Calculated properties

amorphous Ga-Zn-O with Ga:Zn = 1:1, O atom (neighbours Ga at 1.83 Å (which has 4 O), Zn at 2.07 Å (4 O), Zn at 2.07 Å (4 O), Zn at 2.08 Å (3 O); 3.25 Å from the defect) at an O vacancy (charge +1; the missing O was bonded to 2 Ga and 1 Zn; nearest metals Ga at 1.5 Å, Ga at 2.0 Å, Zn at 2.1 Å, Ga at 3.3 Å and Ga at 3.4 Å) by r2SCAN meta-GGA (remark: not checked against measurements; a learned potential made the glass; this form is never the stable one in HSE06) => ¹⁷O a_iso -34.4 MHz, principal value of A(¹⁷O) with the smallest magnitude -24.0 MHz, oxygen-17 principal hyperfine parameter A of intermediate magnitude -24.1 MHz, principal ¹⁷O HFCC (largest in magnitude) -55.2 MHz
a-In–Ga–Zn–O with cation ratio In:Ga:Zn = 5:1:6, O atom (neighbours Zn at 1.94 Å (which has 4 O), In at 2.05 Å (3 O), In at 2.11 Å (5 O); 3.86 Å from the defect) at an O vacancy (charge +1; the missing O was bonded to 1 In and 3 Zn; nearest metals In at 2.0 Å, Zn at 2.4 Å, Zn at 2.5 Å, Zn at 2.7 Å and Zn at 3.7 Å) by HSE06 on r2SCAN geometries (remark: not checked against measurements; a learned potential made the glass; this form is never the stable one in HSE06) => ¹⁷O a_iso -30.0 MHz, principal value of A(¹⁷O) with the smallest magnitude -19.6 MHz, oxygen-17 principal hyperfine parameter A of intermediate magnitude -20.2 MHz, principal ¹⁷O HFCC (largest in magnitude) -50.2 MHz
underdense amorphous InGaZnO4 of density 4.75 g/cm³, O atom (neighbours Ga at 1.87 Å (which has 4 O), In at 2.14 Å (5 O), In at 2.20 Å (4 O); 3.39 Å from the defect) at an O vacancy holding one H (charge 0; as H on metal; the missing O was bonded to 1 In, 1 Ga and 1 Zn; nearest metals Zn at 1.7 Å, Ga at 1.9 Å, In at 2.8 Å, Ga at 3.2 Å and Zn at 3.7 Å) by LAK on r2SCAN geometries (remark: not checked against measurements; a learned potential made the glass; it may ionize in a larger cell; this form is never the stable one in HSE06) => ¹⁷O a_iso -86.0 MHz, principal value of A(¹⁷O) with the smallest magnitude -79.0 MHz, oxygen-17 principal hyperfine parameter A of intermediate magnitude -80.0 MHz, principal ¹⁷O HFCC (largest in magnitude) -99.0 MHz
amorphous In-Ga-Zn oxide (In:Ga:Zn = 3:1:2), O atom (neighbours Ga at 1.84 Å (which has 4 O), In at 2.08 Å (5 O), In at 2.23 Å (6 O); 3.3 Å from the defect) at an O vacancy holding one H (charge 0; as H on metal; the missing O was bonded to 2 In, 1 Ga and 1 Zn; nearest metals Zn at 1.9 Å, Ga at 2.0 Å, In at 2.1 Å, In at 2.2 Å and Ga at 3.7 Å) by HSE06 on r2SCAN geometries (remark: not checked against measurements; a learned potential made the glass; it may ionize in a larger cell; this form is never the stable one in HSE06) => ¹⁷O a_iso -52.5 MHz, principal value of A(¹⁷O) with the smallest magnitude -46.2 MHz, oxygen-17 principal hyperfine parameter A of intermediate magnitude -46.4 MHz, principal ¹⁷O HFCC (largest in magnitude) -64.8 MHz
amorphous In-Ga-O with In:Ga = 1:5, O atom (neighbours Ga at 1.84 Å (which has 3 O), Ga at 1.88 Å (4 O), In at 2.20 Å (5 O); 2.05 Å from the defect) at an O vacancy (charge +1; the missing O was bonded to 1 In and 2 Ga; nearest metals Ga at 1.5 Å, Ga at 2.0 Å, In at 2.5 Å, Ga at 3.3 Å and Ga at 3.6 Å) by HSE06 on r2SCAN geometries (remark: not checked against measurements; a learned potential made the glass; this form is never the stable one in HSE06) => ¹⁷O a_iso -59.1 MHz, principal value of A(¹⁷O) with the smallest magnitude -43.7 MHz, oxygen-17 principal hyperfine parameter A of intermediate magnitude -44.7 MHz, principal ¹⁷O HFCC (largest in magnitude) -88.9 MHz
a-In–Ga–Zn–O with cation ratio In:Ga:Zn = 2:1:2, O atom (neighbours Zn at 1.90 Å (which has 3 O), In at 2.21 Å (4 O), In at 2.27 Å (4 O), In at 2.37 Å (6 O); 2.87 Å from the defect) at an O vacancy (charge +1; the missing O was bonded to 1 In and 3 Zn; nearest metals In at 2.2 Å, Zn at 2.2 Å, Zn at 2.3 Å, Zn at 2.5 Å and Zn at 3.7 Å) by LAK on r2SCAN geometries (remark: not checked against measurements; a learned potential made the glass; it may ionize in a larger cell; this form is never the stable one in HSE06) => ¹⁷O a_iso -97.0 MHz, principal value of A(¹⁷O) with the smallest magnitude -86.0 MHz, oxygen-17 principal hyperfine parameter A of intermediate magnitude -86.0 MHz, principal ¹⁷O HFCC (largest in magnitude) -118 MHz
amorphous Ga-Zn-O with Ga:Zn = 2:1, O atom (neighbours Ga at 1.81 Å (which has 4 O), Zn at 1.88 Å (4 O), Ga at 1.88 Å (3 O); 2.51 Å from the defect) at an O vacancy holding one H (charge 0; as H on metal; the missing O was bonded to 2 Ga and 2 Zn; nearest metals Ga at 1.9 Å, Zn at 2.1 Å, Ga at 2.1 Å, Zn at 3.2 Å and Ga at 3.2 Å) by HSE06 on r2SCAN geometries (remark: not checked against measurements; a learned potential made the glass; this form is never the stable one in HSE06) => ¹⁷O a_iso -21.4 MHz, principal value of A(¹⁷O) with the smallest magnitude -14.2 MHz, oxygen-17 principal hyperfine parameter A of intermediate magnitude -14.6 MHz, principal ¹⁷O HFCC (largest in magnitude) -35.4 MHz
a-In–Ga–Zn–O with cation ratio In:Ga:Zn = 4:2:3, O atom (neighbours Ga at 1.88 Å (which has 4 O), In at 2.19 Å (5 O), In at 2.33 Å (6 O), In at 2.41 Å (6 O); 2.99 Å from the defect) at an O vacancy (charge +1; the missing O was bonded to 1 In and 2 Ga; nearest metals Ga at 1.8 Å, In at 1.9 Å, Ga at 2.9 Å, In at 3.0 Å and Zn at 3.3 Å) by LAK on r2SCAN geometries (remark: not checked against measurements; a learned potential made the glass; this form is never the stable one in HSE06) => ¹⁷O a_iso -33.5 MHz, principal value of A(¹⁷O) with the smallest magnitude -22.2 MHz, oxygen-17 principal hyperfine parameter A of intermediate magnitude -22.3 MHz, principal ¹⁷O HFCC (largest in magnitude) -56.0 MHz
amorphous In-Ga-Zn oxide (In:Ga:Zn = 3:1:1), O atom (neighbours Ga at 1.83 Å (which has 4 O), Zn at 2.05 Å (4 O), In at 2.15 Å (6 O); H at 2.27 Å; 2.27 Å from the defect) at interstitial H (charge 0; as H on metal; nearest metals In at 1.9 Å, Ga at 2.0 Å, Zn at 2.4 Å, In at 3.5 Å and Zn at 3.6 Å) by r2SCAN meta-GGA (remark: a learned potential made the glass; the structure isn't a minimum in HSE06; this form is never the stable one in HSE06) => ¹⁷O a_iso -19.0 MHz, principal value of A(¹⁷O) with the smallest magnitude -5.7 MHz, oxygen-17 principal hyperfine parameter A of intermediate magnitude -6.0 MHz, principal ¹⁷O HFCC (largest in magnitude) -45.4 MHz
amorphous In-Zn-O with In:Zn = 1:1, O atom (neighbours Zn at 1.99 Å (which has 4 O), Zn at 2.02 Å (4 O), Zn at 2.07 Å (4 O), In at 2.11 Å (5 O); 2.87 Å from the defect) at an O vacancy (charge +1; the missing O was bonded to 4 In; nearest metals In at 1.9 Å, In at 2.2 Å, In at 2.7 Å, In at 2.7 Å and Zn at 3.1 Å) by r2SCAN meta-GGA (remark: not checked against measurements; a learned potential made the glass; it may ionize in a larger cell; this form is never the stable one in HSE06) => ¹⁷O a_iso -61.2 MHz, principal value of A(¹⁷O) with the smallest magnitude -50.6 MHz, oxygen-17 principal hyperfine parameter A of intermediate magnitude -50.8 MHz, principal ¹⁷O HFCC (largest in magnitude) -82.1 MHz
amorphous In-Ga-Zn oxide (In:Ga:Zn = 1:1:2), O atom (neighbours Ga at 1.82 Å (which has 4 O), Ga at 1.85 Å (3 O), Zn at 1.97 Å (4 O); 3.39 Å from the defect) at an O vacancy (charge +1; the missing O was bonded to 2 Ga and 1 Zn; nearest metals Ga at 1.9 Å, Zn at 2.6 Å, Ga at 2.9 Å, Zn at 3.1 Å and Zn at 3.2 Å) by r2SCAN meta-GGA (remark: not checked against measurements; a learned potential made the glass; this form is never the stable one in HSE06) => ¹⁷O a_iso -68.4 MHz, principal value of A(¹⁷O) with the smallest magnitude -56.7 MHz, oxygen-17 principal hyperfine parameter A of intermediate magnitude -57.1 MHz, principal ¹⁷O HFCC (largest in magnitude) -91.4 MHz
amorphous In-Ga-Zn oxide (In:Ga:Zn = 1:3:6), O atom (neighbours Ga at 1.84 Å (which has 3 O), Ga at 1.93 Å (5 O), In at 2.14 Å (5 O); 5.65 Å from the defect) at an O vacancy holding one H (charge 0; as H on metal; the missing O was bonded to 1 Ga and 3 Zn; nearest metals Ga at 1.8 Å, Zn at 2.0 Å, Zn at 2.0 Å, Zn at 2.6 Å and In at 3.3 Å) by LAK on r2SCAN geometries (remark: not checked against measurements; a learned potential made the glass; this form is never the stable one in HSE06) => ¹⁷O a_iso -55.8 MHz, principal value of A(¹⁷O) with the smallest magnitude -40.4 MHz, oxygen-17 principal hyperfine parameter A of intermediate magnitude -41.0 MHz, principal ¹⁷O HFCC (largest in magnitude) -86.0 MHz
a-In–Ga–Zn–O with cation ratio In:Ga:Zn = 2:1:1, O atom (neighbours Ga at 1.88 Å (which has 4 O), In at 2.11 Å (6 O), In at 2.12 Å (6 O); 2.48 Å from the defect) at an O vacancy (charge +1; the missing O was bonded to 1 In, 2 Ga and 1 Zn; nearest metals Ga at 1.8 Å, Ga at 1.9 Å, In at 2.2 Å, Zn at 2.2 Å and In at 3.7 Å) by LAK on r2SCAN geometries (remark: not checked against measurements; a learned potential made the glass; this form is never the stable one in HSE06) => ¹⁷O a_iso -66.5 MHz, principal value of A(¹⁷O) with the smallest magnitude -54.4 MHz, oxygen-17 principal hyperfine parameter A of intermediate magnitude -54.7 MHz, principal ¹⁷O HFCC (largest in magnitude) -90.3 MHz
amorphous Ga-Zn oxide (Ga:Zn = 1:2), O atom (neighbours Ga at 1.82 Å (which has 3 O), Zn at 1.92 Å (4 O), Zn at 2.04 Å (5 O); 2.93 Å from the defect) at an O vacancy (charge +1; the missing O was bonded to 2 Ga and 2 Zn; nearest metals Zn at 1.7 Å, Ga at 1.8 Å, Ga at 2.2 Å, Zn at 2.9 Å and Ga at 3.6 Å) by HSE06 on r2SCAN geometries (remark: not checked against measurements; a learned potential made the glass; this form is never the stable one in HSE06) => ¹⁷O a_iso -36.6 MHz, principal value of A(¹⁷O) with the smallest magnitude -22.6 MHz, oxygen-17 principal hyperfine parameter A of intermediate magnitude -22.8 MHz, principal ¹⁷O HFCC (largest in magnitude) -64.4 MHz
a-In–Ga–Zn–O with cation ratio In:Ga:Zn = 1:2:1, O atom (neighbours In at 2.07 Å (which has 5 O), In at 2.09 Å (5 O), In at 2.24 Å (5 O); 3.09 Å from the defect) at an O vacancy holding two H (charge +1; as H2; the missing O was bonded to 2 In, 1 Ga and 1 Zn; nearest metals Zn at 2.3 Å, In at 2.3 Å, In at 2.5 Å, Ga at 2.5 Å and In at 3.3 Å) by r2SCAN meta-GGA (remark: not checked against measurements; a learned potential made the glass; this form is never the stable one in HSE06) => ¹⁷O a_iso -21.3 MHz, principal value of A(¹⁷O) with the smallest magnitude -13.1 MHz, oxygen-17 principal hyperfine parameter A of intermediate magnitude -13.4 MHz, principal ¹⁷O HFCC (largest in magnitude) -37.4 MHz
a-In–Ga–Zn–O with cation ratio In:Ga:Zn = 1:3:2, O atom (neighbours Ga at 1.86 Å (which has 4 O), Zn at 1.94 Å (4 O), Zn at 1.94 Å (4 O), In at 2.40 Å (4 O); 3.21 Å from the defect) at an O vacancy holding one H (charge 0; as H on metal; the missing O was bonded to 2 In and 1 Ga; nearest metals In at 1.7 Å, In at 2.0 Å, Ga at 2.2 Å, Zn at 3.4 Å and Zn at 3.5 Å) by r2SCAN meta-GGA (remark: not checked against measurements; a learned potential made the glass; this form is never the stable one in HSE06) => ¹⁷O a_iso -63.8 MHz, principal value of A(¹⁷O) with the smallest magnitude -52.8 MHz, oxygen-17 principal hyperfine parameter A of intermediate magnitude -53.0 MHz, principal ¹⁷O HFCC (largest in magnitude) -85.4 MHz